Simulation summary

1. BaGe₆N₈ (No. 44): PET-MAD-S 1.6 (machine-learned potential) B_0 123 GPa
2. Pd3Ga2Sb2 (C2/m): PET-OMat-S (machine-learned potential) B_0 91 GPa
3. ordered MgSn₀.₅Ge₀.₅O₃ (No. 146): rigid-ion Morse (force field) B_0 203 GPa
4. Li₂AgIn (No. 225): PET-OMAD-S (machine-learned potential) B_0 42 GPa
5. SrInGe (No. 62): MACE-MPA-0 (machine-learned potential) B_0 36 GPa
6. NbSiC2 (R3m): PET-OMAD-S (machine-learned potential) B_0 196 GPa
7. δ-titanium(III) nitride: rSCAN B_0 312 GPa [experiment: bulk modulus 318 GPa (rock-salt)]
8. NaLaSn₂O₆ (No. 225), at a pressure of 12 GPa: PBE B_0 207 GPa